Compound; Space group; Method; Result
BaSrHfTiO₆; F-43m; PBE; Debye temperature Θ_D from the average sound velocity 534.5 K
NiFe2Co; P-6m2; EAM (force field); volume per atom 11.3 A^3/atom